With PBEsol+SOC, we obtain for Co₄Ni₂Al₃In₃ (I4/mmm) a magnetic moment of 0.15 μB per atom. With PBEsol+SOC, we obtain for SrCuO₆I (P312) (+0.75% uniaxial strain along [1-100]) a magnetic moment of 0.22 μB per atom.